rev-vdW-DF2 gives CHCO* → CHC* + O* on Rh(100) (remark: not checked against measurements) a reaction energy at infinite separation of the adsorbed species of -0.13 eV. r²SCAN+rVV10//rev-vdW-DF2 predicts that the surface reaction CF2C(O)CC(CF2)O* → CF2C(O)CC(CF)O* + F* over η2-CuAl(001) (Al/Cu termination, b < c < a setting) (remark: not checked against measurements) has a reaction energy at infinite separation of the adsorbed species of -1.50 eV. r²SCAN+rVV10//rev-vdW-DF2 gives the reaction Al(CH3CH(CH2)CH3)Cl2* → AlCl2* + CH3CH(CH2)CH3* on Al-terminated NiAl(100) (remark: this method puts whole depositions too far uphill) a reaction energy at infinite separation of the adsorbed species of 0.12 eV. optB88-vdW//rev-vdW-DF2 predicts that the reaction Mo(NH3)P(PF3)4* → Mo(NH3)P(PF3)3* + PF3* on Mo/N-terminated β-Mo2N(001) (remark: this method puts whole depositions too far uphill) has a reaction energy at infinite separation of the adsorbed species of -0.77 eV. r²SCAN+rVV10//rev-vdW-DF2 gives CH3CH(CH2)CH3* dissociation to CH3C(CH2)CH3* + H* on the RuAl(110) surface exposing both Al and Ru (remark: not checked against measurements; the slab's lower magnetic state isn't used) a reaction energy at infinite separation of the adsorbed species of -0.46 eV. ωB97M-V//r²SCAN+rVV10 gives the etch step (*O)2SiF2 + HF(g) + NH3(g) → (*O)SiF3 + *OH + NH3(g) (HF breaking the Si-O back bond, with NH3 as the proton's relay) on a-SiO2, surface OH number density = 4.1 per nm² (initial Si site coordination: 2 F at 1.58/1.58 Å + 2 O at 1.59/1.61 Å, A_cell = 1.45 nm²) (remark: not checked against measurements; one patch of a glass that a learned potential made; one site of one small amorphous model; the reference surface relaxed to a lower form; the surface is metastable, as it has a lower form) an energy change of reaction, separated reactants to products after desorption of -0.27 eV and a ΔE_rxn (separated reactants → separated products, most favourable site found) of -0.48 eV. rev-vdW-DF2 gives the reaction cyclo[CH2CH2CHCHCH2CHCHCH]* + O* → cyclo[CCH2CH2CHCHCHCH2CH]* + OH* on Ir(100) (remark: not checked against measurements) a reaction energy at infinite separation of the adsorbed species of -0.15 eV. r²SCAN+rVV10//rev-vdW-DF2 gives dissociation of adsorbed cyclo[C(CH3)(SiI)CHCHCHCH] into adsorbed MeCp and adsorbed SiI on Si-terminated HfSi(210), with axes b < c < a (remark: not checked against measurements) a reaction energy at infinite separation of the adsorbed species of -0.33 eV.